Calculated properties

HgZnTe$_{2}$ [R3m], neutral missing Zn atom, biaxially strained by +2.4% in the (0001) plane ({111} in cubic notation), cell of 28 atoms | GGA-PBEsol | average outward displacement of the defect's nearest neighbors: -0.061 angstrom | greatest distance moved by any host atom: 0.401 angstrom
In$_{3}$GaSe$_{4}$ [P3m1], neutral missing In atom (site 1 of 3), calculated in a cell of 32 atoms | PBE+D3(BJ) | average outward displacement of the defect's nearest neighbors: -0.770 angstrom | greatest distance moved by any host atom: 1.359 angstrom
cubic BZO [Pm$\bar{3}$m], neutral missing Ba atom, calculated in a cell of 40 atoms | GGA-PBEsol | average outward displacement of the defect's nearest neighbors: 0.126 angstrom | greatest distance moved by any host atom: 0.126 angstrom
Pd$_{5}$InAs [P4/mmm], neutral missing In atom, calculated in a cell of 28 atoms | GGA-PBEsol | average outward displacement of the defect's nearest neighbors: -0.031 angstrom | greatest distance moved by any host atom: 0.050 angstrom
Cu3VSe4 [P-43m], neutral V vacancy, 32-atom cell | r²SCAN | average outward displacement of the defect's nearest neighbors: -0.038 angstrom | greatest distance moved by any host atom: 0.103 angstrom
zinc-blende SiGe, neutral missing Si atom, calculated in a cell of 32 atoms | r²SCAN | average outward displacement of the defect's nearest neighbors: -0.093 angstrom | greatest distance moved by any host atom: 0.093 angstrom
GeSi$_{4}$C$_{4}$Sn [P3m1], neutral missing C atom (site 3 of 4), calculated in a cell of 30 atoms | GGA-PBE | average outward displacement of the defect's nearest neighbors: -0.190 angstrom | greatest distance moved by any host atom: 0.924 angstrom
CuPt-ordered InGaSb$_{2}$ [R3m], neutral Sb-on-Ga antisite, calculated in a cell of 28 atoms | GGA-PBEsol | average outward displacement of the defect's nearest neighbors: 0.240 angstrom | greatest distance moved by any host atom: 0.303 angstrom
SnSi$_{2}$Ge$_{3}$ [P3m1], neutral Si-on-Ge antisite (site 4 of 6), calculated in a cell of 48 atoms | r²SCAN | average outward displacement of the defect's nearest neighbors: -0.033 angstrom | greatest distance moved by any host atom: 0.046 angstrom
In$_{2}$GaAlO$_{6}$ [R3], neutral Ga-on-In antisite (site 1 of 2), calculated in a cell of 40 atoms | GGA-PBE | average outward displacement of the defect's nearest neighbors: -0.111 angstrom | greatest distance moved by any host atom: 0.160 angstrom
RuIr [R$\bar{3}$m], neutral Ru-on-Ir antisite, calculated in a cell of 32 atoms | GGA-PBE | average outward displacement of the defect's nearest neighbors: -0.009 angstrom | greatest distance moved by any host atom: 0.009 angstrom
WMoSe$_{4}$ [P$\bar{6}$m2], neutral W-on-Mo antisite, biaxially strained by +0.75% in the (0001) plane, cell of 24 atoms | PBE+D3(BJ) | average outward displacement of the defect's nearest neighbors: 0.003 angstrom | greatest distance moved by any host atom: 0.005 angstrom